We ran r2SCAN+SOC on NbMoWPt2Si6 (P1) (ordered P1 structure with 100% unlike-atom pairs) (remark: doubtful: it includes the strain energy of another functional's geometry) and found that its energy of formation is -0.3 eV/atom.

When La2Pt2Pd4B (lanthanum platinum palladium boride) (I4/mmm) (biaxial ε_∥ = -1%, (001) plane) is calculated with OFR2, the density of states within about 0.2 eV of the Fermi level is 0.412 states/eV per atom.